(10$\bar{1}$0)-oriented Sc$_{3}$RuAl$_{3}$Sn$_{2}$ surface (#189), film thickness 6.0 Å | HSE06 hybrid DFT | electronic DOS in a window of about ±0.2 eV centered on the Fermi energy 0.465 states/eV per atom
La2Rh2Au (Cmmm), (110) surface, 3.8 Å film | WC | electronic DOS in a window of about ±0.2 eV centered on the Fermi energy 0.729 states/eV per atom
MgAuZn$_{2}$ (#139) | r2SCAN+SOC | electronic DOS in a window of about ±0.2 eV centered on the Fermi energy 0.186 states/eV per atom | mean Fermi speed 11.16 10⁵ m/s
(100)-oriented Pt$_{2}$Pd$_{2}$Ni$_{5}$ surface (#12), film thickness 15.6 Å | HSE06 hybrid DFT | electronic DOS in a window of about ±0.2 eV centered on the Fermi energy 0.266 states/eV per atom | spin polarization ratio near the Fermi energy -27.03 % | maximum local spin moment 1.313 μB
WMoCr (P4/nmm), (100) surface, 7.6 Å film | DFT-LDA | electronic DOS in a window of about ±0.2 eV centered on the Fermi energy 0.984 states/eV per atom
(11$\bar{2}$0)-oriented Ba$_{2}$AgSi surface (#160), film thickness 6.8 Å | r2SCAN meta-GGA | electronic DOS in a window of about ±0.2 eV centered on the Fermi energy 0.455 states/eV per atom
(10$\bar{1}$0)-oriented Sr$_{5}$Mg surface (#155), film thickness 6.0 Å | GGA-PBEsol | electronic DOS in a window of about ±0.2 eV centered on the Fermi energy 1.214 states/eV per atom
(001)-oriented Mg$_{5}$MnPt$_{6}$ surface (#71), film thickness 6.2 Å | HSE06 hybrid DFT (remark: doubtful) | electronic DOS in a window of about ±0.2 eV centered on the Fermi energy 0.361 states/eV per atom